Calculated properties

According to r²SCAN, tetragonal AgAu2Zn2 [P4/mbm] has a silver 4d occupation number per atom of 9.9, a silver 4d band centre (filled states only, Fermi level at zero) of -4.63 eV, a gold 5d occupation number per atom of 9.8, a gold 5d band centre (filled states only, Fermi level at zero) of -5.10 eV, a zinc 3d occupation number per atom of 10 and a zinc 3d band centre (filled states only, Fermi level at zero) of -7.73 eV. At the r²SCAN level, trigonal HfZr3Sb2As2 [P3m1] (remark: metallic, and in good metals electrons carry most of the heat) shows a Pugh ratio (K/G) of 1.80, a longitudinal wave velocity of 5.03 km/s, a shear wave velocity of 2.84 km/s, a mean sound velocity vm of 3.16 km/s, a Debye characteristic temperature of 335 K and a minimum lattice thermal conductivity κ_min of 0.75 W/m-K.